First-principles data

amorphous Al2O3 with 7.2 OH per nm², reaction O-H* + MoCp2H2 → O-MoH2(C5H5)* + CpH (MoCp2H2 = bis(cyclopentadienyl)dihydridomolybdenum) at a full inhibitor layer of (dimethylamino)trimethylsilane (bound by SiMe3(NMe2) + H* → SiC3H9* + C2H7N; 2.7 per nm²), less one molecule per cell,, 1.11 nm² cell
functional: rev-vdW-DF2//r²SCAN+rVV10
remark: not checked against measurements; one patch of a glass that a learned potential made; the slab has a lower form
E_TS − E(separated reactants): 1.48 eV
transition-state energy relative to the adsorbed state: 2.25 eV
TS energy on the inhibited surface relative to that on the uninhibited surface, each at its best site: 0.83 eV
reaction energy with the products still adsorbed, referenced to the separated reactants: 0.64 eV
overall reaction energy, separated reactants to separated products: 0.70 eV

amorphous Si3N4 with 4.3 NH2 and 4.3 NH per nm², reaction Ru(tmm)(CO)3 → Ru(tmm)(CO)2* + CO (Ru(tmm)(CO)3 = tricarbonyl(trimethylenemethane)ruthenium) at a full inhibitor layer of acetylacetone (enol) (bound by Hacac + NH2* → C5H7O2* + NH3; 3.4 per nm²), 1.16 nm² cell
functional: ωB97M-V//r²SCAN+rVV10
remark: not checked against measurements; from a constrained structure, not a true saddle; its edge-sharing tetrahedra may be unusually reactive; one patch of a glass that a learned potential made; the slab has a lower form
E_TS − E(separated reactants): 5.79 eV
transition-state energy relative to the adsorbed state: 6.32 eV
TS energy on the inhibited surface relative to that on the uninhibited surface, each at its best site: 4.94 eV

bare Cu(111), reaction HfCl4 → HfCl3* + Cl* at a full inhibitor layer of iodoethane (bound by EtI → C2H5* + I*; 2.7 per nm²), less one molecule per cell,, 1.48 nm² cell
functional: rev-vdW-DF2//r²SCAN+rVV10
remark: not checked against measurements
E_TS − E(separated reactants): -0.71 eV
transition-state energy relative to the adsorbed state: 0.24 eV
TS energy on the inhibited surface relative to that on the uninhibited surface, each at its best site: -0.07 eV
reaction energy with the products still adsorbed, referenced to the separated reactants: -0.78 eV

amorphous Si₂N₂O functionalized with NH₂ at 1.7/nm², OH at 3.4/nm² and NH at 3.4/nm², reaction O-[C3H9Si]* + HfCl4 → O-HfCl3* + [C3H9Si]Cl at a full inhibitor layer of (dimethylamino)trimethylsilane (bound by SiMe3(NMe2) + H* → SiC3H9* + C2H7N; 2.5 per nm²), less one molecule per cell,, supercell area of 1.18 nm²
functional: rev-vdW-DF2//r²SCAN+rVV10
remark: not checked against measurements; its edge-sharing tetrahedra may be unusually reactive; one patch of a glass that a learned potential made; the slab has a lower form
E_TS − E(separated reactants): 0.77 eV
transition-state energy relative to the adsorbed state: 1.61 eV
reaction energy with the products still adsorbed, referenced to the separated reactants: -0.58 eV
overall reaction energy, separated reactants to separated products: -0.21 eV